## stishovite (SiO2) (P42/mnm), at 4 GPa
DFT-PBEsol results
volume change: -1.334 %

## Mg3Sb2 (P-3m1), at a pressure of 2 GPa
DFT-PBEsol results
volume change: -3.971 %